According to r2SCAN+rVV10, the reaction MeOH → OMe* + H* (dissociative adsorption) on bare m-HfO2(-111) (lateral cell size 1.31 nm²) has a highest occupied level of the slab (before the step, relative to vacuum) of -6.86 eV, a lowest unoccupied level of the slab (before the step, relative to vacuum) of -2.34 eV and a change in the cell's outward dipole (at the transition state, from the surface before the step) of 0.15 e Å. According to r2SCAN+rVV10, the reaction O-W(NtBu)2(NMe2)* + NH3 → O-W(NtBu)2(NH2)* + HNMe2 (co-reactant's ligand exchange; following O-H* + W(NtBu)2(NMe2)2 → O-W(NtBu)2(NMe2)* + HNMe2; the grafted W is bonded to one O of the surface) on α-cristobalite SiO2(101) with 4.9 single silanols per nm² (1.63 nm² cell) has a highest occupied level of the slab (before the step, relative to vacuum) of -5.58 eV, a lowest unoccupied level of the slab (before the step, relative to vacuum) of -1.39 eV, a highest occupied level of the slab (after the step, with any gaseous product gone, relative to vacuum) of -5.94 eV and a lowest unoccupied level of the slab (after the step, with any gaseous product gone, relative to vacuum) of -1.69 eV.